r²SCAN predicts that a-Al₇B₃₁Fe₅₅Zr₇ (remark: a learned potential made the glass) has a density of 6.604 g/cm³, a mean coordination of 11.7, a mean bond length of 2.459 Å and a formation energy of -0.107 eV/atom.

r²SCAN gives amorphous Fe40Ni39Hf11B10 (remark: a learned potential made the glass) a density of 9.276 g/cm³, a mean coordination of 12.2, a mean bond length of 2.552 Å and a formation energy of -0.0748 eV/atom.

r2SCAN+rVV10 gives amorphous Ge20P10Se40Te30 (remark: a learned potential made the glass) a density of 4.573 g/cm³, a Young's modulus of 17.3 GPa, a mean coordination of 2.53, a mean bond length of 2.471 Å and a formation energy of -0.0469 eV/atom.

r²SCAN predicts that a-Ca₆₇Mg₁₃Zr₂₀ (remark: a learned potential made the glass) has a density of 2.192 g/cm³, a mean coordination of 12.2, a mean bond length of 3.701 Å and a formation energy of 0.133 eV/atom.

r2SCAN+rVV10 predicts that non-crystalline Si₀.₅₂Al₀.₄₈O₁.₇₆ (remark: a learned potential made the glass) has a density of 2.583 g/cm³, a Young's modulus of 82.3 GPa, a mean coordination of the cations of 4.19, a mean bond length of 1.711 Å and a formation energy of -3.04 eV/atom.

r2SCAN+rVV10 gives non-crystalline Zn₀.₆₉W₀.₂Ge₀.₀₆Ga₀.₀₅O₁.₄₈₅ (remark: a learned potential made the glass) a density of 5.815 g/cm³, a Young's modulus of 66.9 GPa, a mean coordination of the cations of 4.47, a mean bond length of 1.936 Å and a formation energy of -1.82 eV/atom.

r²SCAN predicts that amorphous Fe83B12Ni5 (remark: a learned potential made the glass) has a density of 7.525 g/cm³, a mean coordination of 12.4, a mean bond length of 2.519 Å and a formation energy of 0.0753 eV/atom.

r²SCAN predicts that a-B₂₃C₇Co₇₀ (remark: a learned potential made the glass) has a density of 8.078 g/cm³, a mean coordination of 11.6, a mean bond length of 2.346 Å and a formation energy of 0.0784 eV/atom.